Computed values

SevenNet-l3i5 (machine-learned potential) predicts that CoNi₃B₂ [Fmm2, No. 42] (-0.75% equibiaxial strain in (001)) has a strain energy E_s of 1.373 meV/atom and an average in-plane stress (tensile positive) of -3.407 GPa.